Computed values

r2SCAN run on La2Rh2Zn15 [R-3m] finished: electrons per atom (filled shells, La 5d) = 3.0, band centre from the Fermi level (filled shells, La 5d) = -2.18 eV, electrons per atom (filled shells, La 4f) = 0.2, band centre from the Fermi level (filled shells, La 4f) = -1.58 eV, electrons per atom (filled shells, Rh 4d) = 8.7, band centre from the Fermi level (filled shells, Rh 4d) = -2.18 eV